O-vacancy defect near the interface of an amorphous ZrO2 film on amorphous SiO2, 1.2 Å into the a-ZrO2 from interface 1 by HISS (remark: one site in one model; the glass itself may hold the carrier; the defect moves or rebonds away from this site; a lower structure may be missing; the same calculation in HSE06 missed its lab check) => transition level above valence band of amorphous ZrO2 (+2/0) 4.99 eV
zirconium on the aluminum site near the interface of a-ZrO2 on a-Al2O3, interface 1, depth 0.8 Å into a-Al2O3, 5 oxygen neighbors by TASK (remark: one site in one model; includes a wider rearrangement of the stack; not converged with the cell's size; the same calculation in HSE06 missed its lab check) => transition level above valence band of amorphous ZrO2 (+1/0) 4.01 eV, transition level above valence band of amorphous ZrO2 (0/-1) 3.92 eV